Calculated properties

Within PBEsol, Ti6Sb2N (P-3m1) is found to have a computed band gap of 0.00 eV.